When 2H-MoS2 is calculated with DFT-HSE06, the computed min. direct gap is 2.12 eV.
We ran r2SCAN+rVV10 on the Ag2I3Br(01-2) surface (No. 2) and found that its γ_surf is 0.23 J/m^2.
We ran DFT-r2SCAN on Ba2ZnF6 (I4/mmm) and found that its formation energy per atom is -3.66 eV atom⁻¹.
When the intermetallic Nb3Al2(001) surface (No. 139) is calculated with DFT-r2SCAN, the γ_surf is 2.14 J/m^2.
When Hf2Al4C5 (R-3m) is calculated with DFT-r2SCAN, the net magnetization is 0.00 μ_B/atom.
When intermetallic RhCu8 (No. 139) is calculated with DFT-PBEsol, the computed electronic band gap is 0.00 eV.
We ran r2SCAN+U on lithium nickel oxide (LiNi2O4) (No. 212) and found that its G is 72.4 GPa and its E is 187 GPa.
When a (100)-oriented surface of thallium mercury tin sulfide (Tl2HgSnS4) (No. 121) is calculated with DFT-r2SCAN, the γ_surf is 0.17 J/m^2.
We ran DFT-r2SCAN on the double perovskite YBa2SbO6(210) surface and found that its γ_surf is 1.37 J/m^2.
When Sc2OS2 (No. 12) is calculated with AFQMC on cohesion (against r2SCAN), the auxiliary-field quantum Monte Carlo correction to the cohesive energy is -0.06 eV atom⁻¹.
We ran DFT-r2SCAN on scandium nickel silicide (ScNi2Si2) (No. 139) and found that its mass density is 5.29 g/cm3, its E_compound − E_competing phases is -36 meV per atom, its cohesive energy of the solid is 5.34 eV atom⁻¹ and its density of states at the Fermi level is 0.68 per eV per atom.
When the half-Heusler PtYSb(100) surface is calculated with DFT-r2SCAN, the γ_surf is 1.20 J/m^2.